Computed values

- AlTi in No. 123, unsupported nanowire of diameter 1.28 nm with its axis along [100], made, Miller indices referred to the four-atom cell, 32 atoms per repeat, Al₁₆Ti₁₆, at 300 K, current parallel to the wire axis: r²SCAN (remark: not checked against measurements; magnetic here, unlike the bulk, perhaps spuriously) ballistic conductance for a Fermi level shift of -0.2 eV 4.39 G₀, ballistic conductance for a Fermi level shift of -0.1 eV 4.96 G₀, ballistic conductance for a Fermi level shift of +0.1 eV 3.19 G₀, ballistic conductance for a Fermi level shift of +0.2 eV 3.89 G₀
- AlOs in No. 221, unsupported nanowire of diameter 0.57 nm with its axis along [110], made, longitudinal transport at 300 K, one 8-atom Al₄Os₄ unit per period: PBEsol + non-self-consistent spin-orbit coupling on rescaled r2SCAN geometries (remark: not checked against measurements; partly reconstructed from the ideal cut; very sensitive to the Fermi level) ballistic Landauer conductance 1.03 G₀, Sharvin conductance per unit cross section GSh/A 0.314 ×10¹⁵ S/m², ballistic conductance per unit area relative to bulk 0.251, bulk-normalized conductivity (CRTA, same τ as bulk) 0.197
- Al₂Sc in No. 227, unsupported nanowire of diameter 0.62 nm with its axis along [110], made, longitudinal transport at 300 K, one 9-atom Al₆Sc₃ unit per period: PBEsol on rescaled r2SCAN geometries (remark: not checked against measurements; functionals differ widely on its moments) ballistic conductance for a Fermi level shift of -0.2 eV 2.40 G₀, ballistic conductance for a Fermi level shift of -0.1 eV 3.02 G₀, ballistic conductance for a Fermi level shift of +0.1 eV 1.59 G₀, ballistic conductance for a Fermi level shift of +0.2 eV 0.696 G₀
- Os2Al3 in I4/mmm, free-standing 1.5 nm diameter [100] nanowire, 40 atoms per repeat, as Al24Os16, 300 K, current along the wire: r²SCAN (remark: not checked against measurements; magnetic here, unlike the bulk, perhaps spuriously; functionals differ widely on its moments; its moments gain little, and may vanish with more k-points) ballistic conductance for a Fermi level shift of -0.2 eV 14.9 G₀, ballistic conductance for a Fermi level shift of -0.1 eV 14.5 G₀, ballistic conductance for a Fermi level shift of +0.1 eV 11.8 G₀, ballistic conductance for a Fermi level shift of +0.2 eV 12.4 G₀
- TaC in Fm-3m, free-standing 0.43 nm diameter [111] nanowire, 10 atoms per repeat, as Ta5C5, 300 K, current along the wire: RPBE on rescaled r2SCAN geometries (remark: not checked against measurements; partly reconstructed from the ideal cut; very sensitive to the Fermi level; run without spin, though it may be magnetic) ballistic conductance for a Fermi level shift of -0.2 eV 1.97 G₀, ballistic conductance for a Fermi level shift of -0.1 eV 1.77 G₀, ballistic conductance for a Fermi level shift of +0.1 eV 1.00 G₀, ballistic conductance for a Fermi level shift of +0.2 eV 0.999 G₀
- PtSi in No. 62, unsupported nanowire of diameter 1.17 nm with its axis along [100], made, longitudinal transport at 300 K, one 40-atom Pt₂₀Si₂₀ unit per period: r²SCAN (remark: not checked against measurements; partly reconstructed from the ideal cut) ballistic conductance for a Fermi level shift of -0.2 eV 4.92 G₀, ballistic conductance for a Fermi level shift of -0.1 eV 3.75 G₀, ballistic conductance for a Fermi level shift of +0.1 eV 5.01 G₀, ballistic conductance for a Fermi level shift of +0.2 eV 4.11 G₀
- Re in P63/mmc, free-standing 0.45 nm diameter [2-1-10] nanowire, 3 atoms per repeat, 300 K, current along the wire: PBEsol on rescaled r2SCAN geometries (remark: not checked against measurements; functionals differ widely on its moments) ballistic Landauer conductance 4.01 G₀, Sharvin conductance per unit cross section GSh/A 1.96 ×10¹⁵ S/m², ballistic conductance per unit area relative to bulk 1.69, bulk-normalized conductivity (CRTA, same τ as bulk) 1.47
- NiSi in No. 62, unsupported nanowire of diameter 2.04 nm with its axis along [010], made, longitudinal transport at 300 K, one 92-atom Ni₄₆Si₄₆ unit per period: RPBE on rescaled r2SCAN geometries (remark: not checked against measurements) ballistic conductance for a Fermi level shift of -0.2 eV 19.7 G₀, ballistic conductance for a Fermi level shift of -0.1 eV 19.3 G₀, ballistic conductance for a Fermi level shift of +0.1 eV 18.3 G₀, ballistic conductance for a Fermi level shift of +0.2 eV 18.4 G₀
- Al₃Pt₂ in No. 164, unsupported nanowire of diameter 0.44 nm with its axis along [0001], made, longitudinal transport at 300 K, one 5-atom Al₃Pt₂ unit per period: PBEsol + non-self-consistent spin-orbit coupling on rescaled r2SCAN geometries (remark: not checked against measurements) ballistic Landauer conductance 1.00 G₀, Sharvin conductance per unit cross section GSh/A 0.507 ×10¹⁵ S/m², ballistic conductance per unit area relative to bulk 1.66, bulk-normalized conductivity (CRTA, same τ as bulk) 1.96
- Al₃Ir in No. 194, unsupported nanowire of diameter 0.85 nm with its axis along [21̄1̄0], made, longitudinal transport at 300 K, one 16-atom Al₁₂Ir₄ unit per period: PBEsol on rescaled r2SCAN geometries (remark: not checked against measurements; partly reconstructed from the ideal cut) ballistic conductance for a Fermi level shift of -0.2 eV 1.58 G₀, ballistic conductance for a Fermi level shift of -0.1 eV 2.74 G₀, ballistic conductance for a Fermi level shift of +0.1 eV 4.63 G₀, ballistic conductance for a Fermi level shift of +0.2 eV 4.45 G₀
- TaAs in I41md, free-standing 1.86 nm diameter [100] nanowire, 54 atoms per repeat, as Ta27As27, 300 K, current along the wire: r²SCAN (remark: not checked against measurements; partly reconstructed from the ideal cut; magnetic here, unlike the bulk, perhaps spuriously) ballistic conductance for a Fermi level shift of -0.2 eV 7.50 G₀, ballistic conductance for a Fermi level shift of -0.1 eV 6.56 G₀, ballistic conductance for a Fermi level shift of +0.1 eV 5.61 G₀, ballistic conductance for a Fermi level shift of +0.2 eV 7.44 G₀
- RuSi in Pm-3m, free-standing 0.87 nm diameter [111] nanowire, 24 atoms per repeat, as Ru12Si12, 300 K, current along the wire: PBEsol + non-self-consistent spin-orbit coupling on rescaled r2SCAN geometries (remark: not checked against measurements) ballistic conductance for a Fermi level shift of -0.2 eV 5.23 G₀, ballistic conductance for a Fermi level shift of -0.1 eV 6.35 G₀, ballistic conductance for a Fermi level shift of +0.1 eV 6.54 G₀, ballistic conductance for a Fermi level shift of +0.2 eV 5.60 G₀